Task: estimate the r²SCAN-L result for Ir$_3$NiSi$_2$ (iridium nickel silicide) in Fmmm (remark: doubtful: it includes the strain energy of another functional's geometry).
Answer: relative energy vs. P$\bar{4}$m2 ordering 11.12 meV atom⁻¹

Task: estimate the DFT-PBEsol result for Rb$_2$CaMgSb$_2$ (rubidium calcium magnesium antimonide) in Ima2.
Answer: relative energy vs. P$\bar{4}$m2 ordering 6.774 meV atom⁻¹

Q: What does DFT-r2SCAN give for HgCdSeTe in Fmm2?
A: The relative energy vs. P$\bar{4}$m2 ordering is -0.637 meV atom⁻¹.

Q: What does PET-OMat-S (machine-learned potential) give for NiSiP$_2$ in P$\bar{4}$m2 (C222 ordered phase)?
A: The relative energy vs. P$\bar{4}$m2 ordering is -0.541 meV atom⁻¹.

Task: estimate the DFT-PBEsol result for Hg$_4$SSe$_2$Te in C2.
Answer: relative energy vs. P$\bar{4}$m2 ordering -0.995 meV atom⁻¹

Q: What does DFT-r2SCAN give for Ga$_4$NPAs$_2$ in C2?
A: The relative energy vs. P$\bar{4}$m2 ordering is -3.666 meV atom⁻¹.

Task: estimate the DFT (LDA) result for Cs3RbSe2 in I-42d (remark: doubtful: it includes the strain energy of another functional's geometry).
Answer: relative energy vs. P$\bar{4}$m2 ordering -1.627 meV atom⁻¹